Formula  Symmetry  Method  Remark  Result
Cu<sub>2</sub>ZrRuO<sub>6</sub>  P1  r²SCAN  -  maximum local magnetic moment 1.01 μ_B; saturation magnetization 0.00 T; magnitude of the spin polarisation of the Fermi-level density of states 0.00 %
Ni<sub>2</sub>PdF<sub>6</sub>  P4<sub>2</sub>/mnm  HSE06  -  maximum local magnetic moment 1.76 μ_B; saturation magnetization 0.00 T; energetic preference for ferromagnetism over the lowest-lying alternative ordering -27 meV per magnetic atom
Sc6MnNi  Fm-3m  r²SCAN  -  maximum local magnetic moment 3.99 μ_B; saturation magnetization 0.04 T; magnitude of the spin polarisation of the Fermi-level density of states 18 %; energetic preference for ferromagnetism over the lowest-lying alternative ordering 100 meV per magnetic atom
Fe<sub>2</sub>Ga<sub>2</sub>Te<sub>5</sub>  C2  r2SCAN+rVV10  -  maximum local magnetic moment 3.19 μ_B; saturation magnetization 0.00 T; energetic preference for ferromagnetism over the lowest-lying alternative ordering -124 meV per magnetic atom
Co<sub>12</sub>Pd<sub>4</sub>N<sub>3</sub>  P4/mmm  r²SCAN  -  maximum local magnetic moment 2.15 μ_B; saturation magnetization 1.27 T; magnitude of the spin polarisation of the Fermi-level density of states 74 %; energetic preference for ferromagnetism over the lowest-lying alternative ordering 17 meV per magnetic atom
ZnCrTiSe<sub>3</sub>S  P4/nmm  r2SCAN+rVV10  -  maximum local magnetic moment 3.18 μ_B; saturation magnetization 0.00 T; magnitude of the spin polarisation of the Fermi-level density of states 0.00 %; energetic preference for ferromagnetism over the lowest-lying alternative ordering -12 meV per magnetic atom
3R-NbS<sub>2</sub>  -  r2SCAN+rVV10  -  maximum local magnetic moment 0.43 μ_B; saturation magnetization 0.00 T; energetic preference for ferromagnetism over the lowest-lying alternative ordering -9 meV per magnetic atom
Fe<sub>5</sub>AgSe<sub>2</sub>  Amm2  r2SCAN+rVV10  the magnetic order is undecided  maximum local magnetic moment 3.22 μ_B; saturation magnetization 0.00 T; magnitude of the spin polarisation of the Fermi-level density of states 0.00 %; energetic preference for ferromagnetism over the lowest-lying alternative ordering 0.0 meV per magnetic atom
NbCo<sub>3</sub>P<sub>2</sub>  Amm2  r2SCAN+rVV10  -  maximum local magnetic moment 1.58 μ_B; saturation magnetization 0.39 T; magnitude of the spin polarisation of the Fermi-level density of states 95 %; energetic preference for ferromagnetism over the lowest-lying alternative ordering 19 meV per magnetic atom
ZrRu<sub>2</sub>O<sub>6</sub>  P-31m  r²SCAN  -  maximum local magnetic moment 1.13 μ_B; saturation magnetization 0.00 T; energetic preference for ferromagnetism over the lowest-lying alternative ordering -10 meV per magnetic atom
Fe<sub>2</sub>SBr<sub>2</sub>  Cmcm  r2SCAN+U+rVV10  -  maximum local magnetic moment 3.45 μ_B; saturation magnetization 0.00 T; energetic preference for ferromagnetism over the lowest-lying alternative ordering -72 meV per magnetic atom
Nd13Co18H24  P4/mmm  r²SCAN  4f moments left out; the magnetic order is undecided  maximum local magnetic moment 2.06 μ_B; saturation magnetization 0.52 T; magnitude of the spin polarisation of the Fermi-level density of states 45 %; energetic preference for ferromagnetism over the lowest-lying alternative ordering 0.0 meV per magnetic atom
BaZrNbSe<sub>5</sub>  P-1  r²SCAN  the magnetic order is undecided  maximum local magnetic moment 0.56 μ_B; saturation magnetization 0.00 T; magnitude of the spin polarisation of the Fermi-level density of states 0.00 %; energetic preference for ferromagnetism over the lowest-lying alternative ordering -2 meV per magnetic atom
Yb<sub>8</sub>CoBi<sub>3</sub>N<sub>3</sub>  P4/mmm  r2SCAN+rVV10  -  maximum local magnetic moment 1.69 μ_B; saturation magnetization 0.04 T; magnitude of the spin polarisation of the Fermi-level density of states 57 %; energetic preference for ferromagnetism over the lowest-lying alternative ordering -9 meV per magnetic atom
Mn<sub>3</sub>Ir<sub>4</sub>Ga  P-6m2  r²SCAN  -  maximum local magnetic moment 3.67 μ_B; saturation magnetization 0.00 T; magnitude of the spin polarisation of the Fermi-level density of states 0.00 %; energetic preference for ferromagnetism over the lowest-lying alternative ordering -305 meV per magnetic atom
LaCoInO<sub>5</sub>  P2<sub>1</sub>/c  r2SCAN+U  -  maximum local magnetic moment 2.94 μ_B; saturation magnetization 0.00 T; energetic preference for ferromagnetism over the lowest-lying alternative ordering -29 meV per magnetic atom